Simulation summary

Crystal; Space group; Theory; Result
NbN2F5; Imm2; r²SCAN+rVV10; "4d-projected electron count per Nb site in the occupied bands 2.2; centroid of the occupied Nb 4d PDOS (E_VBM = 0) -3.02 eV; 2p-projected electron count per N site in the occupied bands 3.0; centroid of the occupied N 2p PDOS (E_VBM = 0) -1.75 eV; 2p-projected electron count per F site in the occupied bands 5.4; centroid of the occupied F 2p PDOS (E_VBM = 0) -1.59 eV"
RuMg23La6; Fm-3m; DFT (r2SCAN); "5d-projected electron count per La site in the occupied bands 2.7; mean energy of the filled lanthanum 5d states measured from the Fermi level -1.42 eV; 4f-projected electron count per La site in the occupied bands 0.1; mean energy of the filled lanthanum 4f states measured from the Fermi level -1.28 eV; 4d-projected electron count per Ru site in the occupied bands 7.4; mean energy of the filled ruthenium 4d states measured from the Fermi level -2.22 eV"
GaAgCa2; Fm-3m; DFT (r2SCAN); "4d-projected electron count per Ag site in the occupied bands 9.9; mean energy of the filled silver 4d states measured from the Fermi level -4.79 eV; 4s-projected electron count per Ga site in the occupied bands 1.6; mean energy of the filled gallium 4s states measured from the Fermi level -5.77 eV; 4p-projected electron count per Ga site in the occupied bands 3.3; mean energy of the filled gallium 4p states measured from the Fermi level -1.15 eV"
NdCo2As2; I4/mmm; DFT (r2SCAN); "5d-projected electron count per Nd site in the occupied bands 2.4; mean energy of the filled neodymium 5d states measured from the Fermi level -3.02 eV; 3d-projected electron count per Co site in the occupied bands 8.0; mean energy of the filled cobalt 3d states measured from the Fermi level -2.04 eV; 4s-projected electron count per As site in the occupied bands 1.6; mean energy of the filled arsenic 4s states measured from the Fermi level -12.30 eV"
CrInSr3O6; R-3c; r²SCAN+U; "5s-projected electron count per In site in the occupied bands 0.6; centroid of the occupied In 5s PDOS (E_VBM = 0) -5.47 eV; 5p-projected electron count per In site in the occupied bands 0.8; centroid of the occupied In 5p PDOS (E_VBM = 0) -3.45 eV; 3d-projected electron count per Cr site in the occupied bands 4.1; centroid of the occupied Cr 3d PDOS (E_VBM = 0) -1.92 eV"
Pd2AgF6; C2/m; DFT (r2SCAN); "4d-projected electron count per Ag site in the occupied bands 9.4; centroid of the occupied Ag 4d PDOS (E_VBM = 0) -2.90 eV; 4d-projected electron count per Pd site in the occupied bands 8.4; centroid of the occupied Pd 4d PDOS (E_VBM = 0) -1.44 eV; 2p-projected electron count per F site in the occupied bands 5.6; centroid of the occupied F 2p PDOS (E_VBM = 0) -4.57 eV"
CoAl2Cl8; C2/c; r²SCAN+U+rVV10; "3d-projected electron count per Co site in the occupied bands 7.2; centroid of the occupied Co 3d PDOS (E_VBM = 0) -2.93 eV; 3p-projected electron count per Al site in the occupied bands 1.5; 3p-projected electron count per Cl site in the occupied bands 5.5; centroid of the occupied Cl 3p PDOS (E_VBM = 0) -1.76 eV"
C32H16GeI4N8; P-1; r²SCAN+rVV10; "2p-projected electron count per N site in the occupied bands 3.5; centroid of the occupied N 2p PDOS (E_VBM = 0) -5.12 eV; 1s-projected electron count per H site in the occupied bands 0.7; centroid of the occupied H 1s PDOS (E_VBM = 0) -6.16 eV; 5p-projected electron count per I site in the occupied bands 5.2; centroid of the occupied I 5p PDOS (E_VBM = 0) -1.66 eV"
AuCo2Ti2; P4/mbm; DFT (r2SCAN); "3d-projected electron count per Ti site in the occupied bands 3.0; mean energy of the filled titanium 3d states measured from the Fermi level -2.04 eV; 3d-projected electron count per Co site in the occupied bands 7.9; mean energy of the filled cobalt 3d states measured from the Fermi level -1.86 eV; 5d-projected electron count per Au site in the occupied bands 9.6; mean energy of the filled gold 5d states measured from the Fermi level -5.21 eV"
Al2Rh2CoFeHf2; P-4m2; DFT (r2SCAN); "4d-projected electron count per Rh site in the occupied bands 8.3; mean energy of the filled rhodium 4d states measured from the Fermi level -3.51 eV; 3p-projected electron count per Al site in the occupied bands 2.4; mean energy of the filled aluminum 3p states measured from the Fermi level -3.54 eV"
CeKRb2Cl6; P2_1/c; r²SCAN+U; "4p-projected electron count per Rb site in the occupied bands 6.0; centroid of the occupied Rb 4p PDOS (E_VBM = 0) -10.53 eV; 3p-projected electron count per K site in the occupied bands 6.0; centroid of the occupied K 3p PDOS (E_VBM = 0) -13.10 eV; 5d-projected electron count per Ce site in the occupied bands 1.6; 4f-projected electron count per Ce site in the occupied bands 1.2"
C17H12Br2S5; P-1; r²SCAN+rVV10; "2p-projected electron count per C site in the occupied bands 3.1; 1s-projected electron count per H site in the occupied bands 0.7; centroid of the occupied H 1s PDOS (E_VBM = 0) -6.23 eV; 3p-projected electron count per S site in the occupied bands 4.0; centroid of the occupied S 3p PDOS (E_VBM = 0) -3.48 eV; 4p-projected electron count per Br site in the occupied bands 5.1"
Au3La4O4Cl; Amm2; DFT (r2SCAN); "5d-projected electron count per La site in the occupied bands 1.3; centroid of the occupied La 5d PDOS (E_VBM = 0) -3.44 eV; 4f-projected electron count per La site in the occupied bands 0.2; centroid of the occupied La 4f PDOS (E_VBM = 0) -2.70 eV; 5d-projected electron count per Au site in the occupied bands 9.7; centroid of the occupied Au 5d PDOS (E_VBM = 0) -3.04 eV"
Pd2Rh4Sc2B; I4/mmm; DFT (r2SCAN); "2p-projected electron count per B site in the occupied bands 2.4; mean energy of the filled boron 2p states measured from the Fermi level -4.68 eV"
Ga5Rh4Ni; P4/mmm; DFT (r2SCAN); "4p-projected electron count per Ga site in the occupied bands 2.1; mean energy of the filled gallium 4p states measured from the Fermi level -4.94 eV"
Pd2BaAsP; I4/mmm; DFT (r2SCAN); "5p-projected electron count per Ba site in the occupied bands 6.0; mean energy of the filled barium 5p states measured from the Fermi level -13.17 eV; 4d-projected electron count per Pd site in the occupied bands 9.3; mean energy of the filled palladium 4d states measured from the Fermi level -3.19 eV; 4s-projected electron count per As site in the occupied bands 1.7; mean energy of the filled arsenic 4s states measured from the Fermi level -11.04 eV"